First-principles data

We ran PBEsol+DMFT on cubic AlGeV₆ [Pm3̄, no. 200] and found that its largest lasting magnetic moment of any d shell in the paramagnetic regime is 0.415 μB, its maximum instantaneous local moment of a d shell is 1.917 μB and its quasiparticle mass renormalisation is 1.377.

We ran PBEsol+DMFT on tetragonal K₂Se₄TlV [I4̄2m, no. 121] (+2% uniaxial strain along [001], other dimensions held) and found that its largest lasting magnetic moment of any d shell in the paramagnetic regime is 0.022 μB and its maximum instantaneous local moment of a d shell is 1.734 μB.

When rhombohedral AlCV₂ [R3̄m, no. 166] is calculated with PBEsol+DMFT, the largest lasting magnetic moment of any d shell in the paramagnetic regime is 0.219 μB, the maximum instantaneous local moment of a d shell is 1.801 μB and the quasiparticle mass renormalisation is 1.247.

When monoclinic N₃VW₂ [Cm, no. 8] is calculated with PBEsol+DMFT, the largest lasting magnetic moment of any d shell in the paramagnetic regime is 0.237 μB, the maximum instantaneous local moment of a d shell is 1.734 μB and the quasiparticle mass renormalisation is 1.164.

When triclinic Br₃ClOTlV [P1, no. 1] is calculated with PBEsol+DMFT, the largest lasting magnetic moment of any d shell in the paramagnetic regime is 0.081 μB and the maximum instantaneous local moment of a d shell is 1.584 μB.

We ran PBEsol+DMFT on rhombohedral S₂V [R3̄m, no. 166] (remark: not the ground state) and found that its largest lasting magnetic moment of any d shell in the paramagnetic regime is 0.432 μB, its maximum instantaneous local moment of a d shell is 1.837 μB and its quasiparticle mass renormalisation is 1.433.

When cubic OSn₂Ti₆ [Fm3̄m, no. 225] is calculated with PBEsol+DMFT, the largest lasting magnetic moment of any d shell in the paramagnetic regime is 0.337 μB, the maximum instantaneous local moment of a d shell is 1.682 μB and the quasiparticle mass renormalisation is 1.414.

We ran PBEsol+DMFT on orthorhombic Ga₂Ru [Fddd, no. 70] (-1% biaxial strain in the (100) plane) and found that its largest lasting magnetic moment of any d shell in the paramagnetic regime is 0.028 μB and its maximum instantaneous local moment of a d shell is 1.457 μB.